Simulation summary

[rev-vdW-DF2//r2SCAN+rVV10] adsorbed SiH4 on a fluorinated α-Al2O3 (0001) surface carrying 15.3 bridging F atoms per nm², non-dissociative adsorption, θ = 0.73 nm⁻² (remark: not checked against measurements): adsorption energy (negative if bound) = -0.16 eV
[harmonic transition-state theory on rev-vdW-DF2] Cl* + NH3* → HCl* + NH2* on Si-terminated TaSi2(10-12) (remark: this method missed its lab check on barriers): log10 of the forward rate constant in s⁻¹ (200 °C, per site at unit coverages) = 1.1, log10 of the forward rate constant in s⁻¹ (300 °C, per site at unit coverages) = 3.3, log10 of the forward rate constant in s⁻¹ (400 °C, per site at unit coverages) = 4.8, log10 of the backward rate constant in s⁻¹ (300 °C, per site at unit coverages) = 7.7
[ωB97M-V//r2SCAN+rVV10] atomic Cl adsorbed on bare α-quartz SiO2(0001), closed by siloxane bridges, coverage 0.70 per nm² (remark: not checked against measurements): adsorption energy (negative if bound) = -0.10 eV, adsorption energy (against half a free Cl2 molecule) = 1.15 eV
[HSE06 on r2SCAN geometries] amorphous In-Ga-Zn oxide (In:Ga:Zn = 4:2:3), In atom (bonded to 5 O; to 6 O without the defect; 3.91 Å from the defect) at an O vacancy (charge 0; the missing O was bonded to 1 In, 1 Ga and 1 Zn; nearest metals In at 1.4 Å, Zn at 1.9 Å, Zn at 2.7 Å, Ga at 3.1 Å and In at 3.4 Å) (remark: such values missed their lab check, which had only other elements; a learned potential made the glass): quadrupole coupling C_Q of ¹¹⁵In = -249 MHz